UZnCsSe3 (Cmcm) | r²SCAN+rVV10 shifted to the HSE06 gap | calculated absorption onset relative to the band gap: 0.04 eV | direct-transition absorption onset at α = 10 × 10⁴ cm⁻¹: 1.44 eV | coefficient of direct absorption for 589 nm light: 4.6 per μm | ideal PCE at 0.5 μm absorber thickness (direct transitions only): 32.5 %
NbNiO4 (P2/c) | r²SCAN+U shifted to the HSE06 gap | calculated absorption onset relative to the band gap: 0.36 eV | direct-transition absorption onset at α = 10 × 10⁴ cm⁻¹: 1.89 eV | coefficient of direct absorption for 589 nm light: 22 per μm | ideal PCE at 0.5 μm absorber thickness (direct transitions only): 19.7 %
ReRb2O4 (C2/m) | r²SCAN shifted to the HSE06 gap | calculated absorption onset relative to the band gap: 0.27 eV | direct-transition absorption onset at α = 10 × 10⁴ cm⁻¹: 4.91 eV | coefficient of direct absorption for 589 nm light: 0.00 per μm | ideal PCE at 0.5 μm absorber thickness (direct transitions only): 6.9 %
RuPb2Cl8 (C2/m) | r²SCAN+rVV10 shifted to the HSE06 gap | calculated absorption onset relative to the band gap: 0.09 eV | direct-transition absorption onset at α = 10 × 10⁴ cm⁻¹: 2.82 eV | coefficient of direct absorption for 589 nm light: 1.8 per μm | ideal PCE at 0.5 μm absorber thickness (direct transitions only): 18.4 %
Re2MgSr3N6 (P-3m1) | r²SCAN shifted to the HSE06 gap | calculated absorption onset relative to the band gap: 0.23 eV | direct-transition absorption onset at α = 10 × 10⁴ cm⁻¹: 3.58 eV | coefficient of direct absorption for 589 nm light: 0.00 per μm | ideal PCE at 0.5 μm absorber thickness (direct transitions only): 12.6 %
Rh2Ag5F12 (C2/m) | r²SCAN shifted to the HSE06 gap | calculated absorption onset relative to the band gap: 0.06 eV | direct-transition absorption onset at α = 10 × 10⁴ cm⁻¹: 1.93 eV | ideal PCE at 0.5 μm absorber thickness (direct transitions only): 23.4 %
NiAc2PbO6 (C2/m) | r²SCAN+U shifted to the HSE06 gap | calculated absorption onset relative to the band gap: 1.04 eV | direct-transition absorption onset at α = 10 × 10⁴ cm⁻¹: 3.63 eV | coefficient of direct absorption for 589 nm light: 0.00 per μm | ideal PCE at 0.5 μm absorber thickness (direct transitions only): 3.2 %
Ga2HgTe2S2 (C2) | r²SCAN+rVV10 shifted to the HSE06 gap | calculated absorption onset relative to the band gap: 0.32 eV | direct-transition absorption onset at α = 10 × 10⁴ cm⁻¹: 2.73 eV | coefficient of direct absorption for 589 nm light: 2.6 per μm | ideal PCE at 0.5 μm absorber thickness (direct transitions only): 23.0 %
Ra3Li4As4 (Immm) | r²SCAN+rVV10 shifted to the HSE06 gap | calculated absorption onset relative to the band gap: 0.94 eV | direct-transition absorption onset at α = 10 × 10⁴ cm⁻¹: 2.72 eV | coefficient of direct absorption for 589 nm light: 7.2 per μm | ideal PCE at 0.5 μm absorber thickness (direct transitions only): 13.7 %
VNaCsSe3 (Cmcm) | r²SCAN+rVV10 shifted to the HSE06 gap | calculated absorption onset relative to the band gap: 0.02 eV | direct-transition absorption onset at α = 10 × 10⁴ cm⁻¹: 1.61 eV | coefficient of direct absorption for 589 nm light: 13 per μm | ideal PCE at 0.5 μm absorber thickness (direct transitions only): 31.3 %
WVF6 (R-3) | r²SCAN+U shifted to the HSE06 gap | calculated absorption onset relative to the band gap: 0.17 eV | direct-transition absorption onset at α = 10 × 10⁴ cm⁻¹: 1.40 eV | coefficient of direct absorption for 589 nm light: 0.25 per μm | ideal PCE at 0.5 μm absorber thickness (direct transitions only): 18.6 %
SnBaSiSe4 (P21/m) | r²SCAN+rVV10 shifted to the HSE06 gap | calculated absorption onset relative to the band gap: 0.23 eV | direct-transition absorption onset at α = 10 × 10⁴ cm⁻¹: 2.95 eV | coefficient of direct absorption for 589 nm light: 0.00 per μm | ideal PCE at 0.5 μm absorber thickness (direct transitions only): 7.8 %